GaB2P2Sb in P3m1, No. 156
functional: r2SCAN
remark: without LO-TO splitting
ω_max(Γ): 723 cm-1

AgTi4 in I4/mmm, +3% shear strain between [100] and [001]
functional: r2SCAN
remark: without LO-TO splitting
ω_max(Γ): 251 cm-1

Pb3CdTe4 in C2/m, No. 12
functional: HSE06
remark: without LO-TO splitting
ω_max(Γ): 111 cm-1

SrBrI in P4/nmm
functional: PBEsol
remark: without LO-TO splitting
ω_max(Γ): 148 cm-1

Cd3N in P-6m2
functional: PET-OMat-S (machine-learned potential)
remark: without LO-TO splitting
ω_max(Γ): 302 cm-1

stibnite antimony(III) sulfide
functional: rVV10
remark: without LO-TO splitting
ω_max(Γ): 313 cm-1

NaAgHgGeSSe3 in P1, No. 1, ε_biax = -1% in the (010) plane
functional: PBEsol
remark: without LO-TO splitting
ω_max(Γ): 360 cm-1

Ti2V3C4 in C2/m, No. 12, under 12 GPa pressure
functional: r2SCAN
remark: without LO-TO splitting
ω_max(Γ): 785 cm-1

NiB4 in R-3m, No. 166, ε_biax = -2% in the (0001) plane
functional: MACE-MPA-0 (machine-learned potential)
remark: without LO-TO splitting
ω_max(Γ): 741 cm-1

WMoN in P4/nmm, No. 129, in the unit cell of VMoN
functional: SevenNet-0 (machine-learned potential)
remark: without LO-TO splitting
ω_max(Γ): 594 cm-1

ordered Pd2Ge0.5Si0.5 in P4mm, No. 99
functional: PET-OMat-S (machine-learned potential)
remark: without LO-TO splitting
ω_max(Γ): 389 cm-1

TaTi2S5Se in P3m1
functional: r2SCAN+D3(BJ)
remark: without LO-TO splitting
ω_max(Γ): 400 cm-1